Simulation summary

Task: estimate the r2SCAN+rVV10 result for a short-circuited Rh(110)/Hf0.5Zr0.5O2(001)/Rh(110) capacitor with a polar Pca2_1 film (8 cation planes thick, ordered alloy, fcc Rh strained to fit the film, abrupt single-domain model, polarization counted from cubic fluorite, polarized from bottom to top, with one O vacancy in the outermost layer at the top interface, one per 79 Å², neutral cell, planes counted from the interface that the polarization points away from) (remark: not checked against measurements).
Answer: g(E_F) for cation layer 1 0.047 per eV per cation, g(E_F) for cation layer 2 0.0042 per eV per cation, g(E_F) for cation layer 3 0.00022 per eV per cation, g(E_F) for cation layer 4 1.7e-05 per eV per cation, g(E_F) for cation layer 5 4e-05 per eV per cation and g(E_F) for cation layer 6 0.00044 per eV per cation

Q: What does r2SCAN give for an O atom (neighbours Ga at 1.90 Å (which has 5 O), In at 2.04 Å (5 O), In at 2.15 Å (6 O), Zn at 2.36 Å (4 O); 2.34 Å from the defect) at interstitial H (charge -1; as H on metal; nearest metals Zn at 1.6 Å, Zn at 1.7 Å, In at 2.9 Å, In at 3.1 Å and Zn at 3.3 Å) in a-InGaZnO (In:Ga:Zn = 2:1:3) (remark: such values missed their lab check; a learned potential made the glass; usually not the lowest form at this charge; the sign means little, as η is near 1)?
A: The electric quadrupole coupling constant C_Q of the O-17 nucleus is -4.06 MHz and the η (EFG) is 0.99.

Q: What does r2SCAN with semicore states give for a Ga atom (bonded to 4 O at 1.85 to 1.89 Å) in a-InGaZnO (In:Ga:Zn = 5:1:6) (pristine structure from quench run 3) (remark: such values missed their lab check; a learned potential made the glass)?
A: The nuclear quadrupole coupling constant C_Q of ⁷¹Ga is 25.0 MHz.

Q: What does RPBE at r2SCAN's lattice give for Ga on Si's site next to interstitial O in 4H-SiC (P63mc) (4H polytype, charge +1, Cs symmetry, local vibrational mode: the 3rd highest of 3, mainly a stretch of Si-O, in a phonon gap) (remark: its lab check passed, but had no case like this)?
A: The harmonic wavenumber is 689 cm⁻¹.

Q: What does rev-vdW-DF2//r2SCAN+rVV10 give for the reaction Si-H* + Hf(MeCp)2Me(OMe) → Si-Me* + HfH(MeCp)2(OMe) (Hf(MeCp)2Me(OMe) = methoxo(methyl)bis(methylcyclopentadienyl)hafnium) on Si(100)-2×1:H, with a single H on every dimer atom (1.18 nm² supercell) (remark: not checked against measurements)?
A: The reaction energy before product desorption, relative to the separated reactants is -0.84 eV, the E(separated products) − E(separated reactants) is -0.27 eV and the product desorption energy is 0.57 eV.

Q: What does optB88-vdW//rev-vdW-DF2 give for W5Si3 (I4/mcm)?
A: The Δ_fH at T = 298 K within the harmonic approximation is -0.069 eV/atom.

Q: What does r2SCAN+rVV10 give for a surface O atom (bonded to 3 Zr, and to Hf of the adsorbate; 0.9 Å below the adsorbate-free surface's top heavy atom) beside the adsorbed product of the step O-Hf(C5H5)(NMe2)2* + H2O → O-Hf(C5H5)(NMe2)(OH)* + HNMe2 (earlier: HfCp(NMe2)3 binds at O-H and loses NMe2 as HNMe2) on ZrO2(-111) (monoclinic, hydroxylated, bridging OH at 4.5 nm⁻²) (areal coverage of 0.75 per square nanometer) (remark: the product may have lower forms)?
A: The shortest O–Zr bond is 2.22 Å, the maximum bond distance r_max(O–Zr) is 2.28 Å and the r(O_surf–Hf_ads) is 2.17 Å.

Q: What does harmonic transition-state theory on rev-vdW-DF2 give for the reaction CHCHCCH* + O* → CHCCHC* + OH* on Ru(10-11) (remark: this method missed its lab check on barriers)?
A: The log10 k_fwd (s⁻¹ per site, unit coverages) at 200 °C is -0.7, the log10 k_fwd (s⁻¹ per site, unit coverages) at 300 °C is 1.8, the log10 k_fwd (s⁻¹ per site, unit coverages) at 400 °C is 3.5 and the 300 °C reverse rate constant per site at unit coverages, log10(k/s⁻¹) is 3.8.